PBEsol on HSE06 geometries gives a Zr-for-Al substitution next to a Ga-for-Al substitution in sapphire (aluminium oxide) (charge 0, spin 1/2, about C1 symmetry) (remark: this charge is never the stable one) a net spin on all the Al atoms of 0.04 electrons, a net spin on all the Ga atoms of 0.00 electrons, a net spin on all the O atoms of 0.29 electrons and a net spin on all the Zr atoms of 0.66 electrons.
DD-PBE0 on HSE06 geometries gives a Hg-for-Al substitution in 2H-aluminium nitride (charge +1, spin 1, about Cs symmetry) a net spin on all the Al atoms of 0.01 electrons, a net spin on all the Hg atoms of 0.17 electrons and a net spin on all the N atoms of 1.81 electrons.